Simulation summary

Q: What does r2SCAN with a full core hole give for an O atom (neighbours Zn at 1.97 Å (which has 4 O), In at 2.20 Å (3 O), In at 2.23 Å (6 O), In at 2.41 Å (6 O); 2.62 Å from the defect) at an O vacancy (charge 0; the missing O was bonded to 1 In and 2 Zn; nearest metals In at 1.3 Å, Zn at 1.7 Å, Zn at 2.7 Å, Zn at 2.8 Å and Zn at 3.2 Å) in amorphous In-Ga-Zn oxide (In:Ga:Zn = 5:1:6) (remark: such values missed their lab check; a learned potential made the glass; includes a lasting rearrangement of the glass)?
A: The O K-edge onset energy relative to that of the same atom in the defect-free cell is 0.03 eV and the O K-edge XAS centroid shift vs. the same atom in the defect-free structure is -0.19 eV.

Q: What does HSE06 give for near-interfacial V_O in an amorphous Y₂O₃/SiO₂ bilayer, both layers amorphous (at a depth of 5.3 Å in amorphous Y₂O₃ from interface 1, 3-fold coordinated by Y) (remark: one site in one model; shallow levels aren't counted; a lower structure may be missing)?
A: The stable charge state at the a-Y₂O₃ VBM is 2 e and the stable defect charge for the Fermi level at the bottom of the conduction band of amorphous Y₂O₃ is 0.00 e.